Simulation summary

Compound  Space group  System  Functional  Remark  Result
full-Heusler InNi2Ti  -  -  PBEsol  without LO-TO splitting  highest Γ-point phonon frequency 223 cm^-1
Hf2PbC  P63/mmc  +0.75% biaxial strain in the (0001) plane  PBEsol  -  volume per atom 17.7 Å^3/atom